With r2SCAN+rVV10, we obtain for orthorhombic platinum digermanide (101) on top of zinc-blende aluminum antimonide (110) (remark: this method failed a lab check: work of separation) an ideal work of separation (W<sub>sep</sub>) of 1.44 J m⁻².